DFT results

| crystal | symmetry | system | method | remark | substitution energy [eV] |
|---|---|---|---|---|---|
| AgCNS | Pnnm | Hg on the Ag site (Hg_Ag), substitution level 1/8 | PBEsol | - | 1.07 |
| Co3Si | P63/mmc | Hf on the Co site (Hf_Co), substitution level 1/18 | r2SCAN-L | doubtful: it includes the strain energy of another functional's geometry | 0.10 |
| HfRh4Ga3 | P4/mmm | Zn on the Ga site (Zn_Ga) (site 2 of 3), substitution level 1/12 | PET-OMat-S (machine-learned potential) | - | 0.15 |
| HgO | P3221 | Ge substituting for O, 1 in 12 | rev-vdW-DF2 | - | 2.28 |
| Ga4As3Bi | C2 | In substituting for Ga (next to 2 As and 2 Bi), 1 in 24 | r2SCAN+D4 | doubtful: it includes the strain energy of another functional's geometry | 0.44 |
| nickel | - | Cr substitutional (Cr_Ni), substitution level 1/27 | HSE06 | doubtful: it includes the strain energy of another functional's geometry | -1.44 |
| Nb4Rh5As5 | I-4 | Sb on the As site (Sb_As) (8-fold site), substitution level 1/15 | HSE06 | doubtful: it includes the strain energy of another functional's geometry | 0.15 |
| Ba2NiP | R3m | La on the Ba site (La_Ba) (site 2 of 2), substitution level 1/14 | PET-MAD-S 1.6 (machine-learned potential) | - | -0.22 |
| titanium sesquisulfide | R-3 | Sb on the S site (Sb_S), substitution level 1/18 | r2SCAN+SOC | doubtful: it includes the strain energy of another functional's geometry | 2.72 |
| L10 manganese aluminum | - | Au on the Mn site (Au_Mn), substitution level 1/16 | mBEEF | doubtful: it includes the strain energy of another functional's geometry | -0.33 |
| HfSSe | P-1 | P substituting for S, 1 in 12 | rev-vdW-DF2 | - | 2.48 |
| SnGe4 | C2/m | In substituting for Sn, 1 in 6 | r2SCAN | - | -0.20 |
| Ir2Ga9 | Pc | Zn on the Ga site (Zn_Ga) (site 4 of 9), substitution level 1/36 | r2SCAN | - | 0.15 |
| Pd2Cu | I4/mmm | Fe on the Cu site (Fe_Cu), substitution level 1/9 | PBEsol | doubtful | -0.19 |
| calcium silicon nitride | I-42d | Bi on the Si site (Bi_Si), substitution level 1/16 | r2SCAN | - | 7.43 |
| InGa7TeSe7 | P3m1 | Sb on the Se site (Sb_Se) (site 3 of 7), substitution level 1/21 | rVV10 | - | 1.52 |
| AlB2-type YB2 | P6/mmm | Gd substituting for Y, 1 in 18 | SevenNet-0 (machine-learned potential) | - | 0.24 |
| MgFeRh4Al2 | P4/mmm | Si substituting for Al (site 1 of 2), 1 in 8 | r2SCAN | - | 0.21 |
| SrGa2Al | Pnma | Si on the Al site (Si_Al), substitution level 1/8 | r2SCAN | - | 0.43 |
| BaP3 | C2/m | As on the P site (As_P) (3-fold site), substitution level 1/24 | MACE-MPA-0 (machine-learned potential) | - | 0.29 |
| YMnPt6 | P4/mmm | Fe substituting for Pt (next to 8 Pt and 4 Y), 1 in 24 | r2SCAN | doubtful | 1.21 |
| BaAuO2 | P63/mmc | N on the O site (N_O), substitution level 1/16 | LDA | doubtful: it includes the strain energy of another functional's geometry | 3.84 |
| Nb3V8Mo | P3m1 | Ta on the Nb site (Ta_Nb) (next to 4 Nb and 12 V), substitution level 1/9 | TM | doubtful: it includes the strain energy of another functional's geometry | -0.21 |
| Ca2AgAl7 | P-4m2 | Cu substituting for Ag, 1 in 4 | r2SCAN+SOC | doubtful: it includes the strain energy of another functional's geometry | 0.08 |